| Crystal | Space group | System | Method | Remark | Result |
|---|---|---|---|---|---|
| WC-type WN | - | shear strain of +1.5% between the [0001] and [1-100] directions | r2SCAN meta-GGA | - | electronic DOS in a window of about ±0.2 eV centered on the Fermi energy 0.494 states/eV per atom; mean Fermi velocity ⟨v_F⟩ 7.323 10⁵ m/s; energy relative to the unstrained structure 0.862 meV atom⁻¹; shear stress σ_s 1.846 GPa |
| RuIrO4 | Cmmm | - | mBEEF | - | E_form -1.04 eV/atom |
| YRuCu | Imma | +1% biaxial strain in the (001) plane | r2SCAN meta-GGA | - | electronic DOS in a window of about ±0.2 eV centered on the Fermi energy 0.614 states/eV per atom; energy relative to the unstrained structure 1.982 meV atom⁻¹; average in-plane normal stress (+ tensile, − compressive) 1.791 GPa |
| MgHgZn₂Te₄ | I-4, #82 | - | PET-OMat-S (machine-learned potential) | - | E_form -0.49 eV/atom |
| Ba₂AlTaO₆ | Fm-3m, #225 | under an applied pressure of 8 GPa | DFT (PBEsol) | - | volume per atom 12.0 Å3/atom |
| Hg₃TeS₂ | C2, #5 | at the lattice parameters of Cd₃TeS₂ | PET-OMat-S (machine-learned potential) | without LO-TO splitting | highest-frequency Γ mode without LO–TO splitting 308 1/cm |
| MnAu₂Ga | Fm-3m, #225 | +1.2% [110] uniaxial strain | DFT (PBEsol) | without LO-TO splitting | highest-frequency Γ mode without LO–TO splitting 174 1/cm |
| B₂PAs | I-42d, #122 | - | DFT (PBEsol) | - | C33 310.1 GPa; C44 168.2 GPa; Poisson's ratio (Voigt–Reuss–Hill average) 0.144; H_V (empirical estimate) 21.89 GPa; isotropic aggregate V_P 9.084 km s⁻¹; shear sound speed (polycrystalline) 5.859 km s⁻¹ |
| ordered RbBr₀.₇₅I₀.₂₅ | Cmmm, #65 | - | LC-ωPBE | - | compression modulus 12 GPa |
| Ba₃HfSn₂O₉ | P-3m1, #164 | - | r2SCAN meta-GGA | without LO-TO splitting | highest-frequency Γ mode without LO–TO splitting 783 1/cm |
| Sc2MgSi2 | P4/mbm | - | r2SCAN meta-GGA | - | E_form -0.72 eV/atom |
| Au₃Si | Pmmm, #47 | - | r²SCAN-L | - | electronic DOS in a window of about ±0.2 eV centered on the Fermi energy 0.296 states/eV per atom; mean Fermi velocity ⟨v_F⟩ 9.778 10⁵ m/s |
| Rb₂LuScS₄ | P-3m1, #164 | - | r²SCAN+D3(BJ) | without LO-TO splitting | highest-frequency Γ mode without LO–TO splitting 350 1/cm |
| TiNi₂Si₂ | I4/mmm, #139 | - | HSEsol | - | volume per atom 12.4 Å3/atom |
| Hf₂TaVC₄ | Cmmm, #65 | - | PET-OMat-S (machine-learned potential) | - | E_form -0.72 eV/atom |
| BaMgSF₂ | P4mm, #99 | - | mTASK | - | electron effective mass 0.51 m0 |